{"compound": "wurtzite Al0.75Sc0.25N(0001) film sandwiched between two W(110) electrodes under short-circuit boundary conditions", "system": "t = 8 cation layers, ordered zigzag chains of minority cations, bcc W strained to film, monodomain, abrupt interfaces", "method": "r2SCAN+rVV10", "remark": "not checked against measurements; the electrode is strained by up to 6.7%", "zero-field OOP polarization of the mid-film geometry (layered-hexagonal ref.) [μC/cm2]": 120.7, "mid-film electric displacement [μC/cm2]": 123.1, "through-thickness strain in the middle of the film relative to bulk strained to the same in-plane lattice [%]": 0.3}
{"compound": "a-In–Ga–Zn–O with cation ratio In:Ga:Zn = 4:1:1", "system": "O atom (bonded to 2 In and 1 Ga; 2.44 Å from the defect) at an O vacancy (charge 0; the missing O was bonded to 3 In and 1 Ga; nearest metals Ga at 1.5 Å, In at 1.8 Å, In at 2.3 Å, In at 2.8 Å and In at 3.8 Å)", "method": "LAK on r2SCAN geometries", "remark": "such values missed their lab check; a learned potential made the glass", "¹⁷O quadrupole coupling constant (C_Q) [MHz]": 4.90}
{"compound": "A15 Nb3Ir", "system": "r2SCAN-relaxed structure", "method": "r2SCAN + SOC + Boltzmann transport with a constant relaxation time", "remark": "the same calculation in r2SCAN missed its lab check on Hall coefficients for a constant mean free path; the mean Hall coefficient's sign depends on the scattering that is assumed", "low-field Hall coefficient R_0 at T = 295 K [×10⁻¹⁰ m³/C]": 0.357}
{"compound": "CN dissociation (CN* → C* + N*) on Mo(110) with atomic oxygen preadsorbed at 10.7 nm⁻²", "system": "supercell area of 1.12 nm²", "method": "harmonic transition-state theory on optB88-vdW//rev-vdW-DF2", "remark": "the same calculation in rev-vdW-DF2 missed its lab check on clean surfaces' barriers; the layer has a lower arrangement that the search missed; the barrier may be far too high, as the path may not begin at the reactant's lowest pose; the surface itself rearranges; the layer rearranges into a higher form than its reference, and a lower one may exist", "log₁₀ of the forward rate constant k_f (s⁻¹) at 200 °C": -2.4, "log₁₀ of the forward rate constant k_f (s⁻¹) at 300 °C": 0.3, "log₁₀ of the forward rate constant k_f (s⁻¹) at 400 °C": 2.2}
{"compound": "non-crystalline Si3N4 with 4.3 surface NH2 and 4.3 surface NH per square nanometer", "system": "reaction N-H* + Hf(NMe2)4 → N-Hf(NMe2)3* + HNMe2 (Hf(NMe2)4 = tetrakis(dimethylamido)hafnium) at a full inhibitor layer of 1,2,4-triazole (bound by triazole + NH2* → C2H2N3* + NH3; 3.4 per nm²), less one molecule per cell,, surface cell area 1.16 nm², p = 10 Pa", "method": "transition-state theory on optB88-vdW//r2SCAN+rVV10", "remark": "not checked against measurements; its edge-sharing tetrahedra may be unusually reactive; one patch of a glass that a learned potential made; the slab has a lower form; with estimated vibrations", "activation energy of the reaction from the adsorbed state, from the local Arrhenius slope at 250 °C [eV]": 1.15, "log k (base 10, k in s⁻¹) for the surface reaction from the adsorbed state at 250 °C": 2.0, "log10 of the reaction probability per surface collision at 250 °C": -7.2}
{"compound": "amorphous In-Zn oxide (In:Zn = 1:1)", "system": "hydroxyl's O at interstitial H (charge -1; with two electrons trapped on metals)", "method": "r2SCAN ΔSCF", "remark": "a learned potential made the glass; without the cell's charged background, about 0.2 eV higher per unit of positive charge; most sites may ionize in a larger cell; some sites aren't minima in HSE06; most sites include a lasting rearrangement of the glass; most sites are probably less stable than at charge +1", "O 1s core-level shift (CLS) averaged over 16 sites and referenced to the mean O binding energy in the defect-free film [eV]": 1.06, "E_b(O 1s, lowest of 16 sites) − E_b(O 1s, defect-free film mean) [eV]": 0.10, "O 1s core-level shift (CLS) from the mean O 1s BE of the defect-free film, maximum across 16 sites [eV]": 1.78, "relative O 1s binding energy (O mean in the defect-free film set to zero), mean across the 6 sites with 2 In + 1 Zn coordination [eV]": 1.00, "O 1s BE shift vs. the defect-free film's O mean (average of the 5 sites with 3 In as bonded neighbors) [eV]": 1.37}
{"compound": "amorphous In-Ga-Zn oxide (In:Ga:Zn = 3:1:1)", "system": "O atom (bonded to 3 In and 1 Zn at 2.04 to 2.28 Å), defect-free, quenched sample 4", "method": "r2SCAN with semicore states", "remark": "such values missed their lab check; a learned potential made the glass", "¹⁷O quadrupole coupling constant (C_Q) [MHz]": 2.59}
{"compound": "RuAl(110) slab with one Si atom substituted at the Al site 2.1 Å below its Al/Ru-terminated surface", "method": "RPBE on rescaled rev-vdW-DF2 geometries", "remark": "the same calculation in rev-vdW-DF2 missed its lab check on pure metals", "Si_Al defect formation energy with chemical potentials from solid Si and solid Al [eV]": -0.35, "ΔE_seg (this site minus the equivalent site at 4.2 Å depth) [eV]": 0.01}